Compound, Space group, System, Functional, Remark, Result
Ga dangling bond back-bonded to three N atoms near the interface of SiO2 on the polar faces of Al0.25Ga0.75N, -, "0.6 Å into the Al0.25Ga0.75N from interface 1, the metal face, (0001), of Al0.25Ga0.75N against SiO2, Fermi level at the VBM of Al0.25Ga0.75N, against H2 molecules", hybrid DFT (HSE06), one site in one model; not checked against measurements, "E_f from the H-passivated site, q = +1 -2.01 eV; E_f from the H-passivated site, q = 0 1.07 eV; E_f from the H-passivated site, q = -1 4.80 eV"
"amorphous Si3N4 film surface with NH2 and NH site densities of 4.3 and 4.3 nm⁻², respectively", -, "reaction N-H* + TiI4 → N-TiI3* + HI, 1.16 nm² surface unit cell", rev-vdW-DF2//r2SCAN+rVV10, r2SCAN+rVV10 missed its lab check on barriers; its edge-sharing tetrahedra may be unusually reactive; one patch of a glass that a learned potential made; the slab has a lower form, activation energy from the adsorbed state 0.47 eV; ΔE‡ relative to the separated reactants -0.64 eV; max ΔE‡ from a minimum on the path 0.77 eV
InGaZnO4 (indium gallium zinc oxide), "P2/m, no. 10", "Co-on-Ga substitution, Ga and Zn ordered in rows, charge +1, spin 3/2, about Cs symmetry, nucleus: O with 1 Co at 1.84 Å and 3 In at 2.31 to 2.32 Å, 1.84 Å from the atom with the most spin", r2SCAN on HSE06 geometries, the ground state is unsure; in a test radical the isotropic part was over 25% off the all-electron value, ¹⁷O isotropic hyperfine coupling constant -5.04 MHz; anisotropic part b of the ¹⁷O hyperfine interaction (A∥ = a_iso + 2b) 5.26 MHz
3C-SiC, "F-43m, no. 216", "Te-on-C substitution, charge state +2", hybrid DFT (HSE06), -, direction-independent on-site spring constant k of tellurium 26.3 eV/Å²
α-cristobalite SiO2(101) with a single-silanol surface concentration of 4.9 × 10¹⁴ cm⁻², -, "reaction O-AlMe2* + NH2 → O-AlMe(CH2)* + NH3 (hydrogen abstraction by a radical; following O-H* + AlMe3 → O-AlMe2* + CH4; the grafted Al is bonded to one O and one OH of the surface), 1.63 nm² surface cell", r2SCAN+rVV10, -, TS bond length of the new N-H bond 1.39 Å; TS bond length of the scissile C-H bond 1.24 Å; lower bound on the magnitude of the unstable-mode frequency at the transition state 932 1/cm
otherwise H-covered Si(001)-2×1, -, "band of the rock of AsH2 bonded to Ge (one mode per cell) at the reacting site after the step AsH3(g) → AsH2* + H* (at the two atoms of one dimer (bare Ge and bare Ge)), 2.4 nm² cell", r2SCAN+rVV10, the product may have lower forms, wave number (harmonic) 621 1/cm; vibrational wavenumber in the harmonic approximation with hydrogen exchanged for deuterium 444 1/cm
reaction RuOF2(g) + e⁻ → RuOF(g) + F⁻(g), -, -, PBE0-D3(BJ)//ωB97X-D3(BJ), not checked against measurements; a ground state's spin is unsure, thermochemical threshold at 0 K 0.96 eV
MgO (magnesium oxide), "Fm-3m, no. 225", "Nb-on-Mg substitution, N_defect = 1e20 cm^-3, charge state +3, free-carrier scattering omitted", r2SCAN + T-matrix and Boltzmann transport, this method missed its lab check on dopants that give free carriers, "κL (300 K, defect mass perturbation only) 44.4 W/m·K"
NO on Ir(111), -, 1.03 nm² surface supercell, r2SCAN+rVV10//rev-vdW-DF2, -, average adsorption energy per adsorbate at a coverage of 1.0 nm⁻² (negative if bound) -2.26 eV; average adsorption energy per adsorbate at a coverage of 3.9 nm⁻² (negative if bound) -2.19 eV; average adsorption energy per adsorbate at a coverage of 5.8 nm⁻² (negative if bound) -2.16 eV; average adsorption energy per adsorbate at a coverage of 7.8 nm⁻² (negative if bound) -2.14 eV; average adsorption energy per adsorbate at a coverage of 9.7 nm⁻² (negative if bound) -2.13 eV; average adsorption energy per adsorbate at a coverage of 11.6 nm⁻² (negative if bound) -2.10 eV
gas-phase conversion of Al(CH3)3 to Al(SiHCl2)(CH3)2 via silylation by SiH2Cl2 with release of CH4, -, -, transition-state theory with Eckart tunneling on CCSD(T)//ωB97X-D3(BJ), not checked against measurements, log10 of the bimolecular rate constant in cm³/(molecule·s) at 100 °C (high-pressure limit) -32.7; log10 of the bimolecular rate constant in cm³/(molecule·s) at 200 °C (high-pressure limit) -28.9; log10 of the bimolecular rate constant in cm³/(molecule·s) at 300 °C (high-pressure limit) -26.3; log10 of the bimolecular rate constant in cm³/(molecule·s) at 400 °C (high-pressure limit) -24.5
amorphous Si3N4 with 4.3 NH2 and 4.3 NH per nm² versus amorphous SiO2 with 4.1 OH per nm², -, "initial uptake of bis(tert-butylimido)bis(dimethylamido)molybdenum with no inhibitor, precursor at 10 Pa", transition-state theory on r2SCAN+rVV10 (no better than guessing on published processes), "this method missed its lab check on sticking probabilities; first steps on ideal surfaces, not a film's selectivity; one patch of a glass that a learned potential made; the slab has a lower form; this approach missed its lab check on selectivity; uptake on SiO2 may be too high", "log10 of the relative uptake rate, Si3N4 vs. SiO2, at 150 °C -4.6; log10 of the relative uptake rate, Si3N4 vs. SiO2, at 250 °C -5.5; log10 of the relative uptake rate, Si3N4 vs. SiO2, at 350 °C -6.0"
amorphous In-Ga-Zn oxide (In:Ga:Zn = 2:1:1), -, "In atom (bonded to 6 O; 3.57 Å from the defect) at interstitial H (charge -1; as H on metal; nearest metals Zn at 1.7 Å, Zn at 1.7 Å, In at 2.5 Å, Ga at 3.0 Å and Zn at 3.2 Å)", LAK on r2SCAN geometries, "such values missed their lab check, which had only other elements; a learned potential made the glass; usually not the lowest form at this charge", indium-115 quadrupolar coupling C_Q 126 MHz
O diffusion into the Pd(100) surface, -, "oxygen coverage 1.6 nm⁻², from the most favorable site on the surface to the most favorable one at most 2.15 Å beneath it", BEEF-vdW on rescaled rev-vdW-DF2 geometries, -, "effective barrier for the overall process, ZPE not included 1.11 eV"
"Al/F co-substituted polar orthorhombic HfO2, Al at 6.25% of the cation sublattice and F at 3.12% of the anion sublattice", -, "zero stress, single Hf30Al2O62F2 SQS, single domain, axis 1 ∥ long axis, axis 3 ∥ P (fluorite reference)", r2SCAN+rVV10, -, e33^clamped-ion 0.57 C m⁻²; relaxed-ion minus clamped-ion piezoelectric constant e33 -2.14 C m⁻²; clamped-ion elastic stiffness constant c33 457 GPa
Ru(cyclo-C(CHCH3)CHCHCHCH)* → Ru* + cyclo-C(CHCH3)CHCHCHCH* on Ru(10-11), -, -, optB88-vdW//rev-vdW-DF2, this method puts whole depositions too far uphill, ΔE_rxn (species adsorbed separately) -0.20 eV
single Ti atom adsorbed on clean TiC(100), -, unreacted adsorbed state, r2SCAN+rVV10, this method missed its lab check, binding energy relative to the free atom (positive = bound) 3.78 eV